monoclinic HfO$_{2}$, chromium dopant on a hafnium site, charge 0, spin 1, about C1 symmetry, nucleus: Hf with 7 O at 2.03 to 2.24 Å, 3.09 Å from the atom with the most spin by DD-PBE0 on HSE06 geometries (remark: hardly checked against measurements for such a metal; the isotropic part lacks core polarization) => isotropic ¹⁷⁷Hf hyperfine coupling a 14.6 MHz, axial ¹⁷⁷Hf hyperfine coupling b (A∥ = a + 2b) 0.70 MHz